Relaxed structures from a DFT study of P at the coincidence interface of Ru(0001) with N-terminated wurtzite AlN(000-1)

They can include metastable forms and reference structures, such as a clean host or a free molecule. Learned potentials proposed many of the starting structures, and made any amorphous part.

A slab (Al36N36PRu84, net moment 0.7 μB), relaxed in r2SCAN with the first 30 atoms held:
157
Lattice="8.1129 4.684 0 -8.1129 4.684 0 0 0 36.14" pbc="T T F"
N 0.907 1.561 13.848
N -1.787 3.129 13.848
N 3.621 3.129 13.848
N -4.502 4.696 13.848
N 0.906 4.696 13.848
N 6.315 4.696 13.848
N -1.798 6.245 13.848
N 3.611 6.245 13.848
N 0.917 7.813 13.848
Al -2.706 1.585 14.47
Al 2.703 1.585 14.47
Al -5.38 3.128 14.47
Al 0.029 3.128 14.47
Al -2.706 4.672 14.47
Al 2.702 4.672 14.47
Al -0.001 6.269 14.47
Al -2.675 7.812 14.47
Al -0.002 9.356 14.47
Ru -3.597 3.128 16.94
Ru 1.811 3.128 16.94
Ru -0.893 7.812 16.94
Ru 0.455 0.797 16.967
Ru -0.9 3.12 16.967
Ru 4.509 3.12 16.967
Ru -4.939 5.469 16.967
Ru -2.249 5.481 16.967
Ru 0.47 5.468 16.967
Ru 3.16 5.481 16.967
Ru 5.879 5.468 16.967
Ru 1.804 7.804 16.967
P -6.302 4.69 5.66
N -5.532 3.357 6.393
N -7.841 4.69 6.393
N -5.532 6.023 6.393
N -2.687 1.583 6.528
N 2.695 4.69 6.527
N -2.686 7.797 6.528
N 0 3.144 6.613
N -2.679 4.69 6.611
N 0 6.237 6.613
Al -1.789 3.139 6.942
Al 3.632 3.16 6.858
Al 0.9 4.69 6.941
Al 6.284 4.69 6.859
Al -1.789 6.242 6.942
Al 3.631 6.221 6.858
Al 0.838 1.692 7.149
Al -4.354 4.69 7.149
Al 0.838 7.688 7.149
N 3.591 3.087 8.833
N 6.367 4.69 8.834
N 3.59 6.293 8.833
N -1.794 3.128 8.946
N 0.91 4.69 8.946
N -1.794 6.251 8.946
N 0.916 1.557 8.991
N -4.511 4.69 8.991
N 0.916 7.823 8.991
Al -2.697 1.567 9.376
Al 5.417 3.13 9.376
Al 2.714 4.69 9.375
Al -0.003 0.005 9.514
Al 2.719 1.578 9.514
Al -5.393 3.119 9.514
Al -0.004 3.151 9.465
Al -2.67 4.689 9.464
Al -0.005 6.229 9.465
N 5.413 3.139 11.339
N 2.724 4.688 11.339
N 5.41 6.242 11.339
N 0.001 0.004 11.407
N 2.715 1.575 11.407
N -5.395 3.123 11.407
N 0.011 3.129 11.392
N -2.696 4.688 11.391
N 0.007 6.253 11.392
Al 0.904 1.571 11.938
Al -1.796 3.12 11.912
Al 3.625 3.142 11.922
Al -4.492 4.693 11.938
Al 0.918 4.693 11.912
Al 6.302 4.693 11.923
Al 3.62 6.235 11.923
Al -1.801 6.257 11.912
Al 0.91 7.806 11.938
Ru -0.892 1.567 19.045
Ru 1.835 1.571 19.042
Ru -4.957 3.888 19.042
Ru -2.259 3.928 19.042
Ru 0.452 3.888 19.043
Ru 3.149 3.928 19.042
Ru 5.861 3.888 19.043
Ru -3.596 6.251 19.045
Ru -0.869 6.255 19.042
Ru 1.812 6.251 19.045
Ru 4.539 6.255 19.042
Ru 0.445 8.612 19.042
Ru 0.465 0.794 21.161
Ru -3.597 3.128 21.162
Ru -0.903 3.129 21.161
Ru 1.812 3.128 21.162
Ru 4.506 3.129 21.161
Ru -4.946 5.462 21.161
Ru -2.239 5.478 21.161
Ru 0.463 5.462 21.161
Ru 3.17 5.478 21.161
Ru 5.871 5.462 21.161
Ru -0.893 7.812 21.162
Ru 1.802 7.813 21.161
Ru -0.893 1.566 23.307
Ru 1.813 1.567 23.308
Ru -4.951 3.907 23.307
Ru -2.247 3.91 23.308
Ru 0.458 3.907 23.307
Ru 3.162 3.91 23.308
Ru 5.867 3.907 23.307
Ru -3.598 6.25 23.307
Ru -0.892 6.251 23.308
Ru 1.811 6.25 23.307
Ru 4.517 6.251 23.308
Ru 0.458 8.594 23.308
Ru 0.459 0.785 25.447
Ru -3.597 3.129 25.447
Ru -0.892 3.128 25.447
Ru 1.811 3.129 25.447
Ru 4.517 3.128 25.447
Ru -4.95 5.471 25.447
Ru -2.246 5.469 25.447
Ru 0.459 5.471 25.447
Ru 3.163 5.469 25.447
Ru 5.867 5.471 25.447
Ru -0.893 7.813 25.447
Ru 1.813 7.812 25.447
Ru -0.891 1.569 27.58
Ru 1.814 1.568 27.581
Ru -4.947 3.91 27.581
Ru -2.243 3.911 27.581
Ru 0.462 3.91 27.581
Ru 3.166 3.911 27.581
Ru 5.87 3.91 27.581
Ru -3.595 6.253 27.58
Ru -0.89 6.252 27.581
Ru 1.814 6.253 27.58
Ru 4.518 6.252 27.581
Ru 0.462 8.595 27.581
Ru 0.463 0.788 29.626
Ru -3.595 3.13 29.626
Ru -0.891 3.13 29.626
Ru 1.814 3.13 29.626
Ru 4.518 3.13 29.626
Ru -4.947 5.471 29.626
Ru -2.242 5.473 29.626
Ru 0.462 5.471 29.626
Ru 3.167 5.472 29.626
Ru 5.871 5.471 29.626
Ru -0.89 7.814 29.626
Ru 1.814 7.814 29.626

A slab (Al36N36PRu84, net moment 5.8 μB), relaxed in r2SCAN with the first 30 atoms held:
157
Lattice="8.1129 4.684 0 -8.1129 4.684 0 0 0 36.14" pbc="T T F"
N 0.907 1.561 13.848
N -1.787 3.129 13.848
N 3.621 3.129 13.848
N -4.502 4.696 13.848
N 0.906 4.696 13.848
N 6.315 4.696 13.848
N -1.798 6.245 13.848
N 3.611 6.245 13.848
N 0.917 7.813 13.848
Al -2.706 1.585 14.47
Al 2.703 1.585 14.47
Al -5.38 3.128 14.47
Al 0.029 3.128 14.47
Al -2.706 4.672 14.47
Al 2.702 4.672 14.47
Al -0.001 6.269 14.47
Al -2.675 7.812 14.47
Al -0.002 9.356 14.47
Ru -3.597 3.128 16.94
Ru 1.811 3.128 16.94
Ru -0.893 7.812 16.94
Ru 0.455 0.797 16.967
Ru -0.9 3.12 16.967
Ru 4.509 3.12 16.967
Ru -4.939 5.469 16.967
Ru -2.249 5.481 16.967
Ru 0.47 5.468 16.967
Ru 3.16 5.481 16.967
Ru 5.879 5.468 16.967
Ru 1.804 7.804 16.967
N 0.009 0.006 6.502
N -2.696 4.69 6.501
N 2.713 4.69 6.501
N -2.696 1.567 6.647
N 2.713 1.567 6.647
N -5.4 3.129 6.647
N 0.009 3.129 6.648
N 5.417 3.129 6.647
N 0.009 6.252 6.648
Al 0.874 1.505 6.974
Al -1.83 3.191 6.974
Al 3.579 3.191 6.973
Al -4.426 4.69 6.973
Al 0.982 4.69 6.974
Al 6.391 4.69 6.973
Al -1.831 6.189 6.974
Al 3.578 6.189 6.974
Al 0.875 7.875 6.974
N 0.917 1.579 8.921
N -1.787 3.117 8.921
N 3.622 3.117 8.921
N -4.512 4.69 8.921
N 0.896 4.69 8.921
N 6.305 4.69 8.921
N -1.787 6.263 8.921
N 3.621 6.263 8.921
N 0.918 7.801 8.921
Al 0.008 0.006 9.43
Al -2.696 4.689 9.43
Al 2.713 4.689 9.43
Al -2.696 1.568 9.467
Al 2.713 1.568 9.466
Al -5.399 3.129 9.466
Al 0.009 3.129 9.467
Al 5.418 3.129 9.467
Al 0.008 6.252 9.466
N 0.008 0.004 11.364
N -2.697 1.569 11.383
N 2.712 1.569 11.383
N -5.398 3.129 11.383
N 0.011 3.129 11.383
N 5.419 3.129 11.383
N -2.697 4.688 11.364
N 2.712 4.688 11.364
N 0.008 6.253 11.383
Al 0.908 1.562 11.928
Al -1.792 3.131 11.928
Al 3.616 3.131 11.928
Al -4.498 4.693 11.928
Al 0.911 4.693 11.928
Al 6.319 4.693 11.927
Al -1.797 6.246 11.928
Al 3.612 6.246 11.928
Al 0.912 7.815 11.928
Ru -0.892 1.567 19.036
Ru 1.834 1.571 19.043
Ru -4.958 3.888 19.044
Ru -2.259 3.927 19.043
Ru 0.452 3.888 19.043
Ru 3.15 3.928 19.044
Ru 5.861 3.888 19.043
Ru -3.596 6.251 19.045
Ru -0.87 6.254 19.043
Ru 1.812 6.251 19.046
Ru 4.538 6.255 19.042
Ru 0.445 8.611 19.043
Ru 0.464 0.794 21.167
Ru -3.597 3.128 21.159
Ru -0.902 3.128 21.166
Ru 1.811 3.128 21.158
Ru 4.505 3.13 21.161
Ru -4.947 5.461 21.161
Ru -2.238 5.478 21.162
Ru 0.461 5.462 21.162
Ru 3.17 5.476 21.162
Ru 5.873 5.463 21.167
Ru -0.892 7.812 21.159
Ru 1.802 7.814 21.162
Ru -0.893 1.566 23.3
Ru 1.813 1.568 23.312
Ru -4.952 3.908 23.305
Ru -2.248 3.91 23.313
Ru 0.459 3.908 23.312
Ru 3.162 3.91 23.306
Ru 5.867 3.906 23.311
Ru -3.598 6.25 23.302
Ru -0.892 6.25 23.305
Ru 1.811 6.25 23.303
Ru 4.516 6.252 23.312
Ru 0.457 8.592 23.313
Ru 0.456 0.786 25.449
Ru -3.598 3.128 25.435
Ru -0.893 3.125 25.449
Ru 1.811 3.129 25.435
Ru 4.519 3.129 25.447
Ru -4.951 5.473 25.448
Ru -2.247 5.467 25.447
Ru 0.46 5.469 25.448
Ru 3.164 5.471 25.447
Ru -0.894 7.813 25.435
Ru 1.81 7.813 25.447
Ru 5.87 5.472 25.45
Ru -0.891 1.568 27.564
Ru 1.812 1.566 27.583
Ru -4.952 3.913 27.579
Ru -2.241 3.91 27.584
Ru 0.459 3.909 27.583
Ru 3.171 3.914 27.579
Ru 5.868 3.911 27.583
Ru -0.892 6.246 27.579
Ru -3.596 6.253 27.576
Ru 1.813 6.252 27.577
Ru 4.518 6.25 27.584
Ru 0.462 8.596 27.584
Ru -3.628 3.148 29.615
Ru 1.846 3.148 29.615
Ru 4.509 3.145 29.629
Ru -4.959 5.455 29.629
Ru -2.224 5.47 29.63
Ru 0.442 5.469 29.629
Ru 3.175 5.457 29.629
Ru -0.891 7.776 29.615
Ru 1.821 7.83 29.63
Ru 0.567 0.728 29.694
Ru -0.892 3.251 29.693
Ru 5.763 5.409 29.694
P -0.892 1.568 31.242

A slab (Al36N36PRu83, net moment 5.8 μB), relaxed in r2SCAN with the first 30 atoms held:
156
Lattice="8.1129 4.684 0 -8.1129 4.684 0 0 0 36.14" pbc="T T F"
N 0.907 1.561 13.848
N -1.787 3.129 13.848
N 3.621 3.129 13.848
N -4.502 4.696 13.848
N 0.906 4.696 13.848
N 6.315 4.696 13.848
N -1.798 6.245 13.848
N 3.611 6.245 13.848
N 0.917 7.813 13.848
Al -2.706 1.585 14.47
Al 2.703 1.585 14.47
Al -5.38 3.128 14.47
Al 0.029 3.128 14.47
Al -2.706 4.672 14.47
Al 2.702 4.672 14.47
Al -0.001 6.269 14.47
Al -2.675 7.812 14.47
Al -0.002 9.356 14.47
Ru -3.597 3.128 16.94
Ru 1.811 3.128 16.94
Ru -0.893 7.812 16.94
Ru 0.455 0.797 16.967
Ru -0.9 3.12 16.967
Ru 4.509 3.12 16.967
Ru -4.939 5.469 16.967
Ru -2.249 5.481 16.967
Ru 0.47 5.468 16.967
Ru 3.16 5.481 16.967
Ru 5.879 5.468 16.967
Ru 1.804 7.804 16.967
N 0.009 0.007 6.502
N -2.696 4.69 6.501
N 2.713 4.691 6.502
N -2.696 1.568 6.647
N 2.713 1.568 6.647
N -5.4 3.129 6.648
N 0.009 3.129 6.647
N 5.418 3.129 6.647
N 0.009 6.252 6.647
Al 0.874 1.506 6.973
Al -1.83 3.192 6.973
Al 3.579 3.192 6.973
Al -4.426 4.69 6.973
Al 0.982 4.691 6.973
Al 6.391 4.691 6.973
Al -1.83 6.189 6.973
Al 3.578 6.189 6.973
Al 0.874 7.876 6.973
N 0.917 1.58 8.921
N -1.787 3.117 8.921
N 3.622 3.117 8.921
N -4.512 4.691 8.921
N 0.896 4.691 8.921
N 6.305 4.691 8.921
N -1.787 6.264 8.921
N 3.621 6.264 8.921
N 0.918 7.801 8.921
Al 0.009 0.006 9.43
Al -2.696 4.69 9.429
Al 2.713 4.69 9.429
Al -2.696 1.569 9.467
Al 2.713 1.569 9.467
Al -5.399 3.129 9.467
Al 0.009 3.129 9.467
Al 5.418 3.129 9.467
Al 0.008 6.253 9.467
N 0.008 0.005 11.364
N -2.696 1.57 11.383
N 2.712 1.57 11.383
N -5.398 3.129 11.383
N 0.011 3.129 11.383
N 5.419 3.129 11.383
N -2.696 4.689 11.363
N 2.712 4.689 11.364
N 0.008 6.254 11.383
Al 0.908 1.563 11.928
Al -1.792 3.131 11.928
Al 3.617 3.131 11.928
Al -4.498 4.694 11.928
Al 0.911 4.693 11.928
Al 6.319 4.694 11.928
Al -1.797 6.247 11.928
Al 3.612 6.247 11.928
Al 0.912 7.815 11.928
Ru -0.892 1.566 19.045
Ru 1.835 1.573 19.039
Ru -4.957 3.887 19.044
Ru -2.26 3.928 19.044
Ru 0.453 3.887 19.039
Ru 3.148 3.927 19.039
Ru 5.861 3.889 19.044
Ru -3.596 6.251 19.045
Ru -0.871 6.255 19.044
Ru 1.811 6.25 19.045
Ru 4.54 6.255 19.044
Ru 0.445 8.611 19.044
Ru 0.465 0.796 21.16
Ru -3.596 3.129 21.161
Ru -0.901 3.127 21.158
Ru 1.812 3.129 21.176
Ru 4.506 3.128 21.159
Ru -4.944 5.463 21.159
Ru -2.24 5.479 21.163
Ru 0.464 5.462 21.16
Ru 3.168 5.479 21.159
Ru 5.873 5.463 21.163
Ru -0.892 7.812 21.16
Ru 1.802 7.812 21.162
Ru -0.894 1.566 23.316
Ru 1.813 1.567 23.305
Ru -4.949 3.906 23.306
Ru -2.248 3.909 23.306
Ru 0.458 3.907 23.305
Ru 3.162 3.911 23.305
Ru 5.869 3.907 23.305
Ru -3.597 6.25 23.316
Ru -0.891 6.253 23.306
Ru 1.811 6.251 23.316
Ru 4.518 6.253 23.306
Ru 0.456 8.593 23.306
Ru 0.455 0.783 25.44
Ru -3.597 3.128 25.445
Ru -0.896 3.125 25.439
Ru 4.52 3.126 25.44
Ru -4.946 5.469 25.439
Ru 0.459 5.474 25.439
Ru 3.163 5.473 25.439
Ru -0.893 7.813 25.444
Ru 1.812 3.129 25.451
Ru -2.247 5.469 25.456
Ru 5.868 5.471 25.456
Ru 1.812 7.811 25.456
Ru -0.894 1.567 27.58
Ru 1.813 1.566 27.552
Ru -4.946 3.916 27.588
Ru -2.24 3.905 27.587
Ru 0.458 3.91 27.552
Ru 3.168 3.912 27.552
Ru 5.868 3.905 27.588
Ru -3.594 6.251 27.58
Ru -0.885 6.251 27.588
Ru 1.813 6.254 27.58
Ru 4.513 6.252 27.588
Ru 0.459 8.598 27.587
P 1.811 3.133 29.523
Ru 0.455 0.76 29.64
Ru -3.598 3.13 29.626
Ru -0.918 3.137 29.64
Ru 4.542 3.137 29.641
Ru -4.946 5.447 29.64
Ru -2.246 5.473 29.634
Ru 0.441 5.485 29.64
Ru 3.185 5.488 29.641
Ru 5.872 5.471 29.634
Ru -0.892 7.812 29.626
Ru 1.812 7.808 29.634

A slab (Al36N36PRu84, net moment 2.7 μB), relaxed in r2SCAN with the first 30 atoms held:
157
Lattice="8.1129 4.684 0 -8.1129 4.684 0 0 0 36.14" pbc="T T F"
N 0.907 1.561 13.848
N -1.787 3.129 13.848
N 3.621 3.129 13.848
N -4.502 4.696 13.848
N 0.906 4.696 13.848
N 6.315 4.696 13.848
N -1.798 6.245 13.848
N 3.611 6.245 13.848
N 0.917 7.813 13.848
Al -2.706 1.585 14.47
Al 2.703 1.585 14.47
Al -5.38 3.128 14.47
Al 0.029 3.128 14.47
Al -2.706 4.672 14.47
Al 2.702 4.672 14.47
Al -0.001 6.269 14.47
Al -2.675 7.812 14.47
Al -0.002 9.356 14.47
Ru -3.597 3.128 16.94
Ru 1.811 3.128 16.94
Ru -0.893 7.812 16.94
Ru 0.455 0.797 16.967
Ru -0.9 3.12 16.967
Ru 4.509 3.12 16.967
Ru -4.939 5.469 16.967
Ru -2.249 5.481 16.967
Ru 0.47 5.468 16.967
Ru 3.16 5.481 16.967
Ru 5.879 5.468 16.967
Ru 1.804 7.804 16.967
P -6.301 4.688 5.421
N -5.538 3.368 6.388
N -7.877 4.71 6.407
N -5.531 6.065 6.407
N -2.691 1.586 6.497
N 2.694 4.695 6.498
N -2.71 4.705 6.619
N 0.002 6.271 6.616
N -2.695 7.81 6.576
N -0.004 3.15 6.705
Al 3.536 3.118 6.84
Al 6.366 4.753 6.84
Al 3.612 6.256 6.806
Al -1.865 3.144 6.957
Al 0.931 4.76 6.957
Al -1.765 6.201 6.987
Al -4.417 4.702 7.127
Al 0.858 7.747 7.127
Al 0.885 1.61 7.167
N 3.609 3.088 8.821
N 6.357 4.675 8.821
N 3.589 6.294 8.822
N -1.776 3.127 8.934
N 0.903 4.674 8.934
N -1.802 6.264 8.948
N 0.908 1.571 9.012
N -4.509 4.691 8.995
N 0.915 7.822 8.995
Al 5.415 3.134 9.416
Al 2.724 4.694 9.358
Al 5.408 6.244 9.357
Al 2.725 1.575 9.511
Al -5.395 3.12 9.502
Al -0.001 3.147 9.505
Al -2.681 4.691 9.453
Al 8.109 4.681 9.511
Al -0.001 6.239 9.453
N -2.701 1.559 11.329
N 2.723 4.687 11.33
N -0.002 0.004 11.406
N 2.717 1.578 11.406
N -5.394 3.122 11.405
N 0.009 3.131 11.409
N 5.413 3.14 11.353
N -2.693 4.686 11.385
N 0.007 6.249 11.385
Al 0.906 1.568 11.938
Al -1.8 3.12 11.917
Al 3.621 3.143 11.928
Al -4.492 4.691 11.931
Al 0.92 4.696 11.917
Al 6.303 4.697 11.927
Al 3.62 6.236 11.916
Al -1.798 6.252 11.915
Al 0.911 7.804 11.931
Ru -0.892 1.567 19.045
Ru 1.835 1.571 19.042
Ru -4.957 3.888 19.042
Ru -2.259 3.928 19.042
Ru 0.452 3.888 19.043
Ru 3.149 3.928 19.042
Ru 5.861 3.888 19.043
Ru -3.596 6.251 19.045
Ru -0.869 6.255 19.042
Ru 1.812 6.251 19.045
Ru 4.539 6.255 19.042
Ru 0.445 8.612 19.042
Ru 0.465 0.794 21.161
Ru -3.597 3.128 21.162
Ru -0.903 3.129 21.161
Ru 1.812 3.128 21.162
Ru 4.506 3.129 21.161
Ru -4.946 5.462 21.161
Ru -2.239 5.478 21.161
Ru 0.463 5.462 21.161
Ru 3.17 5.478 21.161
Ru 5.871 5.462 21.161
Ru -0.893 7.812 21.162
Ru 1.802 7.813 21.161
Ru -0.893 1.566 23.307
Ru 1.813 1.567 23.308
Ru -4.951 3.907 23.307
Ru -2.247 3.91 23.308
Ru 0.458 3.907 23.307
Ru 3.162 3.91 23.308
Ru 5.867 3.907 23.307
Ru -3.598 6.25 23.307
Ru -0.892 6.251 23.308
Ru 1.811 6.25 23.307
Ru 4.517 6.251 23.308
Ru 0.458 8.594 23.308
Ru 0.459 0.785 25.447
Ru -3.597 3.129 25.447
Ru -0.891 3.128 25.447
Ru 1.811 3.129 25.447
Ru 4.517 3.128 25.447
Ru -4.95 5.471 25.447
Ru -2.246 5.469 25.447
Ru 0.459 5.471 25.447
Ru 3.163 5.469 25.447
Ru 5.867 5.471 25.447
Ru -0.893 7.813 25.447
Ru 1.813 7.812 25.447
Ru -0.891 1.569 27.58
Ru 1.814 1.568 27.581
Ru -4.947 3.91 27.581
Ru -2.243 3.911 27.581
Ru 0.462 3.91 27.581
Ru 3.166 3.911 27.581
Ru 5.871 3.91 27.581
Ru -3.595 6.253 27.58
Ru -0.89 6.252 27.581
Ru 1.814 6.253 27.58
Ru 4.518 6.252 27.581
Ru 0.462 8.595 27.581
Ru 0.463 0.789 29.626
Ru -3.595 3.13 29.626
Ru -0.891 3.13 29.626
Ru 1.814 3.13 29.626
Ru 4.518 3.13 29.626
Ru -4.946 5.471 29.626
Ru -2.241 5.473 29.626
Ru 0.462 5.471 29.626
Ru 3.167 5.473 29.626
Ru 5.871 5.471 29.626
Ru -0.89 7.814 29.626
Ru 1.814 7.814 29.626

A slab (Al36N36Ru84, net moment 5.8 μB), relaxed in r2SCAN with the first 30 atoms held:
156
Lattice="8.1129 4.684 0 -8.1129 4.684 0 0 0 36.14" pbc="T T F"
N 0.907 1.561 13.848
N -1.787 3.129 13.848
N 3.621 3.129 13.848
N -4.502 4.696 13.848
N 0.906 4.696 13.848
N 6.315 4.696 13.848
N -1.798 6.245 13.848
N 3.611 6.245 13.848
N 0.917 7.813 13.848
Al -2.706 1.585 14.47
Al 2.703 1.585 14.47
Al -5.38 3.128 14.47
Al 0.029 3.128 14.47
Al -2.706 4.672 14.47
Al 2.702 4.672 14.47
Al -0.001 6.269 14.47
Al -2.675 7.812 14.47
Al -0.002 9.356 14.47
Ru -3.597 3.128 16.94
Ru 1.811 3.128 16.94
Ru -0.893 7.812 16.94
Ru 0.455 0.797 16.967
Ru -0.9 3.12 16.967
Ru 4.509 3.12 16.967
Ru -4.939 5.469 16.967
Ru -2.249 5.481 16.967
Ru 0.47 5.468 16.967
Ru 3.16 5.481 16.967
Ru 5.879 5.468 16.967
Ru 1.804 7.804 16.967
N -2.696 1.567 6.503
N 2.713 1.567 6.502
N 0.009 6.251 6.503
N 0.009 0.006 6.647
N -5.4 3.128 6.647
N 0.009 3.129 6.647
N 5.417 3.129 6.647
N -2.696 4.69 6.647
N 2.713 4.69 6.647
Al 0.982 1.567 6.974
Al -1.83 3.066 6.974
Al 3.578 3.066 6.974
Al -4.534 4.752 6.974
Al 0.874 4.752 6.974
Al 6.283 4.752 6.974
Al -1.722 6.251 6.974
Al 3.686 6.251 6.974
Al 0.874 7.75 6.974
N 0.896 1.567 8.921
N -1.787 3.14 8.921
N 3.622 3.14 8.921
N -4.492 4.678 8.921
N 0.917 4.678 8.921
N 6.325 4.678 8.921
N -1.808 6.251 8.921
N 3.601 6.251 8.921
N 0.918 7.824 8.921
Al -2.696 1.568 9.43
Al 2.713 1.568 9.43
Al 0.008 6.252 9.43
Al 0.008 0.005 9.467
Al -5.399 3.128 9.467
Al 0.009 3.128 9.467
Al 5.418 3.128 9.467
Al -2.696 4.689 9.467
Al 2.713 4.689 9.467
N 0.008 0.004 11.383
N -2.697 1.569 11.364
N 2.712 1.569 11.364
N -5.398 3.129 11.383
N 0.011 3.128 11.383
N 5.419 3.129 11.383
N -2.697 4.688 11.383
N 2.712 4.688 11.383
N 0.008 6.253 11.364
Al 0.911 1.564 11.928
Al -1.792 3.127 11.928
Al 3.617 3.127 11.928
Al -4.501 4.695 11.928
Al 0.907 4.695 11.928
Al 6.316 4.695 11.928
Al -1.794 6.248 11.928
Al 3.615 6.248 11.928
Al 0.912 7.811 11.928
Ru -0.892 1.567 19.045
Ru 1.835 1.571 19.042
Ru -4.957 3.887 19.043
Ru -2.259 3.927 19.042
Ru 0.452 3.887 19.043
Ru 3.149 3.927 19.042
Ru 5.861 3.887 19.043
Ru -3.596 6.251 19.045
Ru -0.869 6.255 19.042
Ru 1.812 6.251 19.045
Ru 4.539 6.255 19.042
Ru 0.445 8.611 19.042
Ru 0.466 0.794 21.161
Ru -3.597 3.128 21.162
Ru -0.902 3.129 21.16
Ru 1.812 3.128 21.162
Ru 4.506 3.129 21.16
Ru -4.946 5.461 21.161
Ru -2.239 5.478 21.161
Ru 0.463 5.461 21.161
Ru 3.17 5.478 21.161
Ru 5.871 5.461 21.161
Ru -0.892 7.812 21.162
Ru 1.802 7.813 21.16
Ru -0.893 1.566 23.306
Ru 1.813 1.567 23.308
Ru -4.95 3.907 23.307
Ru -2.246 3.91 23.308
Ru 0.458 3.907 23.307
Ru 3.162 3.91 23.308
Ru 5.867 3.907 23.307
Ru -3.597 6.25 23.306
Ru 1.811 6.25 23.306
Ru -0.891 6.251 23.308
Ru 4.517 6.251 23.308
Ru 0.458 8.594 23.308
Ru 0.459 0.785 25.447
Ru -3.597 3.128 25.446
Ru -0.891 3.128 25.447
Ru 1.812 3.128 25.446
Ru 4.518 3.128 25.447
Ru -4.95 5.471 25.446
Ru -2.245 5.468 25.447
Ru 0.459 5.471 25.446
Ru 3.163 5.468 25.447
Ru 5.868 5.471 25.446
Ru -0.893 7.812 25.446
Ru 1.813 7.812 25.447
Ru -0.89 1.568 27.58
Ru 1.814 1.568 27.58
Ru -4.946 3.91 27.58
Ru -2.242 3.91 27.58
Ru 0.462 3.91 27.58
Ru 3.166 3.91 27.58
Ru 5.871 3.91 27.58
Ru -3.595 6.252 27.58
Ru -0.89 6.252 27.58
Ru 1.814 6.252 27.58
Ru 4.519 6.252 27.58
Ru 0.462 8.594 27.58
Ru 0.463 0.788 29.626
Ru -3.594 3.129 29.625
Ru -0.89 3.13 29.626
Ru 1.814 3.129 29.625
Ru 4.518 3.13 29.626
Ru -4.946 5.471 29.626
Ru -2.241 5.472 29.626
Ru 0.463 5.471 29.626
Ru 3.168 5.472 29.626
Ru 5.871 5.471 29.626
Ru -0.89 7.813 29.625
Ru 1.814 7.814 29.626
